Computed values

According to transition-state theory on rev-vdW-DF2//r2SCAN+rVV10, the reaction Ru(tmm)(CO)3 → RuC7H6O3(CH3)* (in which the surface's Si-C bond parts, with what it took from the surface in brackets; Ru(tmm)(CO)3 = tricarbonyl(trimethylenemethane)ruthenium) on amorphous SiO2 functionalized with 4.1 Si-CH3 groups per square nanometer (surface cell area 1.45 nm², p = 10 Pa) (remark: this method missed its lab check on sticking probabilities; may include the release of crowding strain; one patch of a glass that a learned potential made; the saddle may be that of another motion; the slab may have a lower form; with estimated vibrations) has a log10(k/s⁻¹) from the adsorbed state at 250 °C of -17.6.